DFT results

Cr₂Ge₂Hf (P2/c) by PBE → maximum local spin moment 2.160 μB
AlAsGa₂P₂ (P3m1), on the lattice of In2AlP2As by GW (G0W0@PBE) → calculated band gap 0.5 eV
Hg₃SSeTe (Imm2) by LAK → electronic DOS in a window of about ±0.2 eV centered on the Fermi energy 0.384 states/eV per atom
CoFeMnPt (Pmmm), -1% biaxial strain in the (100) plane by PBE → volume per atom 12 A^3/atom
Cd₄GaNi₅ (P4/m), on the lattice of Ni5Zn4Ga by r2SCAN → electronic DOS in a window of about ±0.2 eV centered on the Fermi energy 0.459 states/eV per atom
HfPtS₄ (P2/m), -0.75% biaxial strain in the (100) plane by PBE+D3(BJ) → lowest optical-branch frequency at the BZ center (negative for an imaginary mode) -82.59 cm-1
type-VIII clathrate Si by PBE → orientationally averaged effective hole mass (harmonic average) 0.414 m₀; vs experimental value: Si (phase not stated): hole mass 0.16 m_e (lowest hole mass)
GaS, two-dimensional (2D) nanosheet by r2SCAN+SOC → CBM depth below vacuum 3.5 eV